Si–O bond scission by H3PO4(aq) in the SiF3-OB(OH)2 cluster model of borosilicate glass, plus 3 explicit H2O, etchant conc. 1 M, proceeding associatively by PBE0-D3(BJ)/SMD//B3LYP-D4 (remark: this method missed its lab check) → Gibbs free energy of the product complex relative to the separated reactants at 25 °C 13.9 kJ mol⁻¹
hafnium(IV) oxide, knocked-on oxygen atom, monoclinic baddeleyite structure, axes a < b < c, β = 99°, bonded to 4 Hf, 192-atom cell at 0 K, kicked along [1 0.07 0.37], 61° from pointing at a bonded neighbour, on a line that passes 0.9 Å from the O atom 2.8 Å ahead by r2SCAN molecular dynamics (remark: this method missed its lab check in oxides; from the kinematics of one head-on collision with a free atom) → lowest H ion impact energy that can deliver the threshold recoil for any residual damage 117 eV, lowest He ion impact energy that can deliver the threshold recoil for any residual damage 40.6 eV, lowest B ion impact energy that can deliver the threshold recoil for any residual damage 27.0 eV, lowest F ion impact energy that can deliver the threshold recoil for any residual damage 26.2 eV, lowest Ar ion impact energy that can deliver the threshold recoil for any residual damage 31.8 eV, lowest As ion impact energy that can deliver the threshold recoil for any residual damage 44.8 eV
α-cristobalite SiO2(101) with 4.9 single silanols per nm², C atom (in C12H29HfO4; bonded to 3 H and C; one of 8 alike) of reacted Hf(OiPr)4 (turned into C12H29HfO4 (with H from the slab, on O)), coverage 0.61 per nm² by PBEsol ΔSCF on r2SCAN+rVV10 geometries (remark: not checked against measurements; other products may be lower) → core-level C 1s binding-energy shift (relative to C bonded to 3 H and C in gaseous Hf(OiPr)4) -0.32 eV
the Σ37 (43-70)[0001] symmetric tilt grain boundary in hcp Ru by LAK + Landauer transport (remark: the same calculation in r2SCAN missed its lab check; may depend on the cell's size; the boundary changed form in its last relaxation) → areal resistance 0.302 fΩ m², mean electron reflectance 30.8 %, G/A (Landauer) 1.021 ×10¹⁵ S/m²
amorphous In-Ga-Zn oxide (In:Ga:Zn = 5:1:6), O atom (bonded to 1 In and 3 Zn; 3.68 Å from the defect) at an O vacancy (charge +2; the missing O was bonded to 3 In; nearest metals In at 2.3 Å, In at 2.5 Å, In at 3.0 Å, In at 3.2 Å and In at 3.3 Å) by HSE06 on r2SCAN geometries (remark: such values missed their lab check; a learned potential made the glass; includes a lasting rearrangement of the glass) → electric quadrupole coupling constant C_Q of the O-17 nucleus -1.47 MHz
tBuOH adsorbed on bare Mo(110), coverage 0.89 per nm², intact by r2SCAN+rVV10 (remark: this method missed its lab check) → adsorption energy (negative if bound) -1.21 eV
H-passivated Si0.5Ge0.5(100)-2×1 (1 H/dimer atom) at an added O coverage of 1.6 atoms nm⁻², removal of one surface atom as GeO(g), A = 1.23 nm² per surface cell by rev-vdW-DF2//r2SCAN+rVV10 (remark: not checked against measurements; a rebuilt layer, which a real surface needn't reach; an upper bound; one random arrangement of the alloy) → E_removal (easiest site found, any ligands from the surface) 4.44 eV
gas-phase dissociative ionization e⁻ + AlMe2(Me-amd) → AlMe(Me-amd) + CH3⁺ + 2 e⁻, Me-amd: N,N'-dimethylacetamidinato by B2GP-PLYP-D3(BJ)//ωB97X-D3(BJ) (remark: not checked against measurements) → thermochemical threshold E_th(0 K) 13.36 eV
the gas-phase reaction Al(EtCp)(CH3)2 → Al(cyclo[C(CH2CH2)CHCHCHCH])(CH3) + CH4 by RPBE//PBE0-D3(BJ) (remark: the same calculation in ωB97M-V missed its lab check on main-group barriers) → single-step activation enthalpy at 298 K 184.3 kJ mol⁻¹
fluorinated anatase TiO2(101), with 5.2 terminal F and 5.2 bridging F per nm², etch step *TiF2 + *O + HF(g) + H2O(g) → *TiF2-F + *O-H + H2O(g) (HF splitting its H-F bond over TiF2 and O, with H2O as the proton's relay), A = 1.16 nm² per surface cell by r2SCAN+rVV10 → new Ti–F bond length in the product 2.00 angstrom, new O–H bond length in the product 0.97 angstrom
gas-phase reaction InCl2(OEt) → InCl(OEt) + Cl by a collision-limit estimate on ωB97M-V//PBE0-D3(BJ) (remark: not checked against measurements) → log10 of the upper limit to the high-pressure-limit rate constant (s⁻¹) at 200 °C -23.5, log10 of the upper limit to the high-pressure-limit rate constant (s⁻¹) at 300 °C -16.5, log10 of the upper limit to the high-pressure-limit rate constant (s⁻¹) at 400 °C -11.5
H_i in a melt-quenched a-InGaZnO4 model, dT/dt = -270 K/ps during the quench, 168-atom supercell, sample 2 by r2SCAN + transition-state theory (remark: a learned potential made the glass; the activation energy is too high, to judge by measurements) → log10 of the defect diffusivity in cm²/s, charge +1, 100 °C -21.4, log10 of the defect diffusivity in cm²/s, charge +1, 200 °C -17.1, log10 of the defect diffusivity in cm²/s, charge +1, 300 °C -14.4, log10 of the defect diffusivity in cm²/s, charge +1, 400 °C -12.4
the first transition state in the aqueous oxidation of the Ga-P bond of GaCl2(H2O)-PH2 (a cluster model of GaP) by H2O2, 3 further explicit waters, etchant at 1 mol/L, multistep oxidation; at this point: P-O forms, O-O breaks and H transfer by ωB97M-V/SMD//B3LYP-D4 (remark: probably too high, as this functional overestimates saddles with a long O-O bond) → Wiberg bond index of the Ga–P bond to the leaving group 0.88, IAO partial charge of the central Ga 0.81 e, IAO partial charge of the leaving phosphorus atom -0.01 e
a-Si3N4 with 4.3 NH2/nm² and 4.3 NH/nm², reaction [C2H3O2]* + HfCp2Cl2 → Cl* + [C2H3O2]Hf(C5H5)2Cl (HfCp2Cl2 = dichlorobis(cyclopentadienyl)hafnium) at a full inhibitor layer of acetic acid (bound by AcOH + NH2* → C2H3O2* + NH3; 4.3 per nm²), 1.16 nm² surface unit cell, gas-phase pressure of 10 Pa by transition-state theory on ωB97M-V//r2SCAN+rVV10 (remark: not checked against measurements; from a constrained structure, not a true saddle; its edge-sharing tetrahedra may be unusually reactive; one patch of a glass that a learned potential made; the slab has a lower form; with estimated vibrations) → log10(r_net / s⁻¹) per site at 150 °C, competing reactions neglected -19.6, log10(r_net / s⁻¹) per site at 250 °C, competing reactions neglected -16.3, log10(r_net / s⁻¹) per site at 350 °C, competing reactions neglected -14.1
beta-divanadium hydride in #12 by rev-vdW-DF2 (remark: not checked against measurements) → Gibbs energy of formation, harmonic approximation, 200 °C, H2 pressure 1 bar, from solid V -0.036 eV per atom, Gibbs energy of formation, harmonic approximation, 300 °C, H2 pressure 1 bar, from solid V -0.013 eV per atom, Gibbs energy of formation, harmonic approximation, 400 °C, H2 pressure 1 bar, from solid V 0.010 eV per atom
gas-phase dissociative electron attachment e⁻ + P(OMe) → P + OCH3⁻ by B2GP-PLYP-D3(BJ)//ωB97X-D3(BJ) (remark: not checked against measurements) → thermochemical threshold E_th(0 K) 1.77 eV